Calculated properties

formula	symmetry	theory	remark	result
TaTlO4	P2/c	r2SCAN	-	elongation of the equilibrium shape 1.33; flatness of the equilibrium shape 1.39; share of the equilibrium shape on its main form of face 30 %; mean surface energy of the equilibrium shape 0.913 J/m²; formation energy of a 5 nm particle -2.058 eV per atom; sphericity of the equilibrium shape 0.90
CaZrGeO5	P-1	r2SCAN+rVV10	-	shear modulus 60 GPa; Young's modulus 154 GPa
Ni2NaSe2	P-3m1	r2SCAN	-	bulk modulus 31 GPa
(001)-oriented Zr3Hf5N2 surface	C2/m	r2SCAN	on the HfZr side of (001)	barrier to splitting gaseous H2O in r2SCAN 0.00 eV